formula  symmetry  functional  formation energy from the elements [eV per atom]
trigonal Sb2SiSe7  No. 157  r²SCAN+rVV10  -0.20
SrZnAl2S5  P212121  r2SCAN meta-GGA  -1.43